DFT results

* Ag4Al7 (P1): r²SCAN volume 16 Å³ per atom
* La6InSe5 (No. 12): r2SCAN+rVV10 volume 29 Å³ per atom
* YTaON2 (Pnma): r²SCAN volume 12 Å³ per atom
* CaAcPTe (No. 160): r2SCAN+rVV10 volume 32 Å³ per atom